First-principles data

With HSE06-D3(BJ) on r2SCAN+rVV10 geometries, we obtain for a bilayer of α-In2Se3-type Ga2Se3 (fourfold side down) on α-In2Se3-type Ga2Se3 (fourfold side up) midway between AcBbA BaAcB and AcBbA CbBaC stacking (bottom-up stacking notation, uppercase anions) (remark: not checked against measurements; sensitive to the layer spacing, which this method didn't relax) an energy relative to AcBbA BaAcB stacking of 20.91 meV per unit cell.
With r2SCAN+rVV10, we obtain for a bilayer of α-In2Se3-type Ga2S3 (fourfold side down) on α-In2Se3-type Ga2S3 (fourfold side up) with its upper layer shifted 7/12 of the cell's long diagonal from AcBbA AcCbA stacking (sites lettered from the bottom, anions in capitals, AcBbA BaAcB is at 1/3) (remark: not checked against measurements) an energy relative to AcBbA BaAcB stacking of 9.25 meV per unit cell and a vertical separation between the closest atomic planes of neighboring layers of 3.240 Å.